First-principles data

Formula  Space group  Functional  Static dielectric constant ε_0
Ga2InN3  Cmc21  r²SCAN  11.1